Compound; System; Theory; Remark; Ga 2p XPS binding energy shift vs. the mean over Ga atoms in the defect-free film [eV]
low-density a-InGaZnO4 model with ρ = 5.24 g·cm⁻³; "Ga atom (neighbours O at 1.85, 1.85, 1.86 and 1.93 Å; nearest metal Ga at 3.02 Å; 2.45 Å from the defect) at interstitial H (charge +1; as a hydroxyl; nearest metals Ga at 2.5 Å, Zn at 2.7 Å, In at 2.9 Å, Ga at 3.0 Å and In at 3.0 Å)"; LAK ΔSCF on r2SCAN geometries; "not checked against measurements; a learned potential made the glass; without the cell's charged background, about 0.2 eV higher per unit of positive charge"; 0.62